Calculated properties

According to HSE06, a fluorine-on-phosphorus substitution (FP) in B3 AlP (neutral, F relaxed off the site, like an interstitial beside a vacancy) has a distance from F to Al (the 2 nearest Al among the neighbors of F and of its starting site) of 1.87 Å, a stretching force constant between F and Al (the 2 nearest Al among the neighbors of F and of its starting site) of 3.8 eV/Å², a distance from F to Al (the 3rd to 4th nearest Al among the neighbors of F and of its starting site) of 3.10 Å and a stretching force constant between F and Al (the 3rd to 4th nearest Al among the neighbors of F and of its starting site) of 0.3 eV/Å².